Simulation summary

GaFeN₂ [P4̄m2] | PBEsol (remark: doubtful: the cell and its end members may not have kept one structure) | enthalpy of mixing ΔH_mix from the F4̄3m end members GaN and FeN 333.6 meV atom⁻¹